Simulation summary

1. IrRh2Al3 (No. 123), neutral Ir-site vacancy, 24-atom supercell: LDA (VWN) density of states within about 0.4 eV of the Fermi level 0.310 states/eV per atom
2. La2AgGa2 (No. 127): DFT-PBEsol formation energy -0.48 eV/atom
3. AgInBi (Immm), (001) surface, 11.7 Å film: DFT-r2SCAN surface energy 0.61 J/m2
4. Zr6V5BiC2 (No. 160), middle pair: DFT-PBEsol (remark: doubtful: the reference from which the result counts may be unsound) interaction energy of the pair (negative for attraction) 0.024 eV
5. MgRh3In2 (No. 164), (10-10)-oriented surface, film 11.6 angstroms in thickness: DFT-HSE06 density of states within about 0.2 eV of the Fermi level 0.258 states/eV per atom
6. CaCO3-IIIb (P-1), neutral O vacancy (site 4 of 6), 40-atom cell: DFT (LDA) computed widest gap near the Fermi level 3.148 eV, computed gap between filled and empty levels 3.148 eV
7. Rb3OI (P63/mmc): MACE-MPA-0 (machine-learned potential) volume 38.5 Å³/atom
8. YFeIrSi2 (I-4m2): DFT-HSE06 density of states within about 0.2 eV of the Fermi level 0.294 states/eV per atom